Calculated properties

TiNbTaAl5 (space group P4/mmm) was studied in revTPSS (remark: doubtful), where its density of states within about 0.2 eV of the Fermi energy equals 0.347 states/eV per atom. Within PBEsol, niobium (Nb) (space group Im-3m) (at 4 GPa) is found to have a density of states within about 0.2 eV of the Fermi energy of 1.490 states/eV per atom and a ⟨vF⟩ of 5.743 10⁵ m/s. Within r2SCAN, C3TaZr2 (space group I4/mmm) is found to have a density of states within about 0.2 eV of the Fermi energy of 0.211 states/eV per atom. As measured, MoB2 (phase not stated) has a Young's modulus of 569 GPa. AlB2-type molybdenum diboride was studied in r2SCAN, where its density of states within about 0.2 eV of the Fermi energy equals 0.474 states/eV per atom, its ⟨vF⟩ equals 6.720 10⁵ m/s, its shear modulus (VRH average) equals 174.1 GPa, its VRH Young's modulus equals 440.8 GPa, its elastic stiffness constant C11 equals 626.0 GPa and its elastic stiffness constant C12 equals 134.0 GPa. Within r2SCAN, Pd2SnTi (space group Fm-3m) (lattice fixed to that of TiNi2Sn) is found to have a density of states within about 0.2 eV of the Fermi energy of 0.519 states/eV per atom and a ⟨vF⟩ of 3.917 10⁵ m/s. Within LDA, YTe (space group P-6m2) is found to have a density of states within about 0.2 eV of the Fermi energy of 1.335 states/eV per atom and a ⟨vF⟩ of 2.688 10⁵ m/s. CNbTa (space group P3m1) was studied in WC, where its density of states within about 0.2 eV of the Fermi energy equals 0.300 states/eV per atom. Within LDA, CdSb2Zn2 (space group P-3m1) is found to have a density of states within about 0.2 eV of the Fermi energy of 0.272 states/eV per atom.